Simulation summary

rev-vdW-DF2 predicts that Hf3Si3C4Ge2 (space group P3m1) has a density of 7.199 g/cm³, a mean distance to the nearest neighbour of 2.095 Å, a lattice constant a of 3.319 Å, a lattice constant c of 19.66 Å and a mean distance from the Hf site to its first shell of neighbours of 2.114 Å.
PBE+D3(BJ) gives BP (space group No. 194) a density of 2.262 g/cm³, a mean distance to the nearest neighbour of 1.846 Å, a lattice constant a of 3.197 Å, a lattice constant c of 6.931 Å and a shortest distance from B to another atom of 1.846 Å. In the lab, BP (cubic, F-43m) shows a density of 2.97 g/cm³.